{"compound": "HfCoNiSi2", "space_group": "I-4m2", "method": "DFT (r2SCAN)", "volume per atom [Å^3/atom]": 13}
{"compound": "Sr2YNi2GaO7", "space_group": "Ima2", "method": "r2SCAN+U", "mean Bader basin volume V_Bader of Sr [Å^3]": 16.1, "mean Bader basin volume V_Bader of Y [Å^3]": 12.3, "mean Bader basin volume V_Bader of Ni [Å^3]": 9.7, "mean Bader basin volume V_Bader of Ga [Å^3]": 9.5, "mean Bader basin volume V_Bader of O [Å^3]": 13.8}
{"compound": "monoclinic PuGeOSe2", "space_group": "P21/m, No. 11", "method": "DFT (r2SCAN)", "volume per atom [Å^3/atom]": 20}
{"compound": "La3PtGa5O14", "space_group": "P321", "method": "DFT (r2SCAN)", "principal component of the electric field gradient at the lanthanum site [×10²¹ V/m²]": -9.97, "La quadrupolar asymmetry parameter ηQ": 0.80, "magnitude of the La quadrupole coupling constant [MHz]": 49.7, "highest La NQR frequency [MHz]": 9.91}
{"compound": "orthorhombic Sc3Mg2Zr2", "space_group": "Cmmm, No. 65", "method": "DFT (r2SCAN)", "mean Bader basin volume V_Bader of Sc [Å^3]": 18.6, "mean Bader basin volume V_Bader of Mg [Å^3]": 24.1, "mean Bader basin volume V_Bader of Zr [Å^3]": 31.2}
{"compound": "Sr2CrPuO6", "space_group": "P-1", "method": "r2SCAN+U", "mean Bader basin volume V_Bader of Sr [Å^3]": 16.3, "mean Bader basin volume V_Bader of Cr [Å^3]": 7.6, "mean Bader basin volume V_Bader of Pu [Å^3]": 14.2, "mean Bader basin volume V_Bader of O [Å^3]": 13.2}
{"compound": "rhombohedral Y8AsTe4S3", "space_group": "R-3m, No. 166", "method": "r2SCAN+rVV10", "Drude plasma energy ħΩ_p [eV]": 2.87, "Fermi-surface rms average of vF [×10⁵ m/s]": 5.49, "bulk resistivity × electron mean free path [×10⁻¹⁶ Ω m²]": 35.5, "lowest free-carrier plasma energy [eV]": 1.72, "ħω_p (max) [eV]": 3.30, "resistivity–mean free path product along the best axis [×10⁻¹⁶ Ω m²]": 27.4}
{"compound": "triclinic Cu2ZnSnSeS3", "space_group": "P1, No. 1", "method": "DFT (r2SCAN)", "splitting of the top two valence bands [eV]": 0.02}
{"compound": "triclinic K3Cu2HP4O14", "space_group": "P-1, No. 2", "method": "DFT (r2SCAN)", "elastic stiffness constant C11 [GPa]": 187, "elastic stiffness constant C12 [GPa]": 33.3, "elastic stiffness constant C13 [GPa]": 29.3, "elastic stiffness constant C22 [GPa]": 67.1, "elastic stiffness constant C23 [GPa]": 20.2, "elastic stiffness constant C33 [GPa]": 48.1}
{"compound": "FeB-type LaCu", "method": "DFT (r2SCAN)", "volume per atom [Å^3/atom]": 25}
{"compound": "triclinic Ni8GaP2", "space_group": "P-1, No. 2", "method": "DFT (r2SCAN)", "imaginary part of the dielectric constant due to interband transitions at 3 eV": 11, "imaginary part of the dielectric constant due to interband transitions at 5 eV": 7.7}
{"compound": "tetragonal Cs4IrO4", "space_group": "I4/m, No. 87", "method": "r2SCAN+rVV10", "m* of holes parallel to the (001) plane [m_0]": 15}
{"compound": "RbMnNpO6", "space_group": "P312", "method": "r2SCAN+U", "magnetization M [Bohr magnetons per atom]": 0.3}
{"compound": "triclinic C9H25NOPbSi2", "space_group": "P-1, No. 2", "method": "r2SCAN+rVV10", "mean Bader basin volume V_Bader of N [Å^3]": 19.4, "mean Bader basin volume V_Bader of H [Å^3]": 7.4, "mean Bader basin volume V_Bader of Pb [Å^3]": 27.5, "mean Bader basin volume V_Bader of Si [Å^3]": 4.1, "mean Bader basin volume V_Bader of C [Å^3]": 12.3, "mean Bader basin volume V_Bader of O [Å^3]": 13.4}
{"compound": "tetragonal ScCrIr4Ga2", "space_group": "P4/mmm, No. 123", "method": "r2SCAN with spin–orbit coupling", "magnetocrystalline anisotropy energy per unit volume [MJ/m³]": -2.57, "magnetic anisotropy ΔE [meV per magnetic atom]": -1.9}
{"compound": "tetragonal MgZr", "space_group": "P4/nmm, No. 129", "method": "DFT (r2SCAN)", "σ_abs/V for a small spherical nanoparticle in water at λ = 400–700 nm [μm²/μm³]": 12, "σ_abs/V for a small spherical nanoparticle in water at λ = 700–1350 nm [μm²/μm³]": 3.7}
{"compound": "orthorhombic IrAsS", "space_group": "Pmn21, No. 31", "method": "DFT (r2SCAN)", "first-order pressure coefficient of the electronic gap [meV/GPa]": 19.7, "calculated volumetric deformation potential of the energy gap [eV]": -3.39, "calculated V(∂Eg^dir/∂V) [eV]": -0.15, "B [GPa]": 172}
{"compound": "Li2TlPS4", "space_group": "I-42m", "method": "hybrid DFT (HSE06)", "calculated smallest direct band-gap energy Eg,dir [eV]": 3.18, "calculated band gap in the presence of spin-orbit coupling [eV]": 2.91, "calculated lowest direct bandgap including spin-orbit interaction [eV]": 3.16}
{"compound": "orthorhombic CeRuB2", "space_group": "Pnma, No. 62", "method": "DFT (r2SCAN)", "volume per atom [Å^3/atom]": 13}
{"compound": "hexagonal LuNiPb", "space_group": "P-62m, No. 189", "method": "DFT (r2SCAN)", "average interband ε₂ between 800 and 2500 nm": 26}
{"compound": "orthorhombic La3Ga11", "space_group": "Immm, No. 71", "method": "DFT (r2SCAN)", "unscreened plasma energy of the conduction electrons [eV]": 4.18, "minimum Drude plasma frequency over polarization directions [eV]": 4.07, "lowest plasmon excitation energy [eV]": 13.51, "negative of the ratio of the real to the imaginary part of the permittivity at 633 nm": 0.29, "total solar absorptance of an opaque surface [%]": 32, "light transmittance τv of a 10 nm layer [%]": 16}
{"compound": "hexagonal SrFe2In9", "space_group": "P6/mmm, No. 191", "method": "DFT (r2SCAN)", "Bader partial charge averaged over Sr sites [e]": 1.41, "Bader partial charge averaged over Fe sites [e]": -0.21, "Bader partial charge averaged over In sites [e]": -0.11}
{"compound": "cubic Ra2PuTiO6", "space_group": "Fm-3m, No. 225", "method": "DFT (r2SCAN)", "magnetization M [Bohr magnetons per atom]": 0.0}
{"compound": "monoclinic Ca2IrGa6", "space_group": "C2/m, No. 12", "method": "DFT (r2SCAN)", "density of electronic states at εF [per eV per atom]": 0.25}
{"compound": "cubic Ti2WAl", "space_group": "Fm-3m, No. 225", "method": "DFT (r2SCAN)", "imaginary part of the dielectric constant due to interband transitions at 3 eV": 16, "imaginary part of the dielectric constant due to interband transitions at 5 eV": 10}
{"compound": "rhombohedral K3Pu3TeS8", "space_group": "R-3m, No. 166", "method": "r2SCAN+rVV10 shifted to the HSE06 gap", "RI at 589 nm (polarization ⊥ c)": 3.02, "refractive index n in the crystallographic c direction at λ = 589 nm": 2.26}
{"compound": "trigonal BaSrGa4O8", "space_group": "P-31m, No. 162", "method": "hybrid DFT (HSE06)", "calculated smallest direct band-gap energy Eg,dir [eV]": 4.60, "calculated band gap in the presence of spin-orbit coupling [eV]": 4.59}
{"compound": "hexagonal BaCuAs", "space_group": "P-6m2, No. 187", "method": "r2SCAN+rVV10", "first-neighbor distance r(Cu–As) [Å]": 2.48, "first-neighbor distance r(Ba–Cu) [Å]": 3.39}
{"compound": "tetragonal AcRhPN", "space_group": "P4/nmm, No. 129", "method": "hybrid DFT (HSE06)", "calculated band gap in the presence of spin-orbit coupling [eV]": 0.00}
{"compound": "tetragonal Ni5GaTe2", "space_group": "I4/mmm, No. 139", "method": "r2SCAN+rVV10", "per-atom electron population of the occupied Ni(3d) states": 8.9, "centre of gravity of the occupied Ni 3d states with respect to the Fermi energy [eV]": -2.05, "per-atom electron population of the occupied Ga(4s) states": 1.3, "centre of gravity of the occupied Ga 4s states with respect to the Fermi energy [eV]": -7.73, "per-atom electron population of the occupied Ga(4p) states": 2.6, "centre of gravity of the occupied Ga 4p states with respect to the Fermi energy [eV]": -4.27}
{"compound": "triclinic Nb2F13", "space_group": "P-1, No. 2", "method": "r2SCAN+rVV10", "bulk modulus B [GPa]": 13}
{"compound": "tetragonal Fe3Co", "space_group": "I4/mmm, No. 139", "method": "DFT (r2SCAN)", "elastic shear modulus [GPa]": 104, "Young's modulus (Y) [GPa]": 265, "lateral contraction ratio ν": 0.28, "crystal density [g/cm3]": 8.21, "B [GPa]": 199, "universal elastic anisotropy index": 0.40}